Calculated properties

Fm-3m LiI(100) on I4/mcm SrS2(112), fit 3
functional: r²SCAN+rVV10 with HSE06 band edges
valence offset (film less substrate): -1.10 eV
conduction offset (film less substrate): 1.49 eV

cubic NaF(100) deposited on trigonal Cs2PtC2(11-20)
functional: r²SCAN+rVV10 with HSE06 band edges
valence offset (film less substrate): -5.44 eV
conduction offset (film less substrate): 1.88 eV

tetragonal HfO2(100) deposited on tetragonal GeO2(110)
functional: r²SCAN+rVV10 with HSE06 band edges
valence offset (film less substrate): -0.526 eV
conduction offset (film less substrate): 2.03 eV

cubic CaO(100) deposited on cubic LaAlO3(100)
functional: r²SCAN+rVV10 with HSE06 band edges
valence offset (film less substrate): 0.592 eV
conduction offset (film less substrate): 1.04 eV

rock-salt LiF(100) deposited on anti-Ruddlesden-Popper Ca4P2O(001)
functional: r²SCAN+rVV10 with HSE06 band edges
valence offset (film less substrate): -6.25 eV
conduction offset (film less substrate): 3.57 eV

R-3c Al2O3(0001) on P63/mmc GaS(0001)
functional: r²SCAN+rVV10 with HSE06 band edges
valence offset (film less substrate): -1.02 eV
conduction offset (film less substrate): 4.90 eV

antifluorite Li2O(111) deposited on tetragonal Bi2O2Se(101), fit 2
functional: r²SCAN+rVV10 with HSE06 band edges
valence offset (film less substrate): -1.48 eV
conduction offset (film less substrate): 4.23 eV

rock-salt CdO(100) deposited on rhombohedral AlF3(10-14)
functional: r²SCAN+rVV10 with HSE06 band edges
valence offset (film less substrate): 5.63 eV
conduction offset (film less substrate): -4.24 eV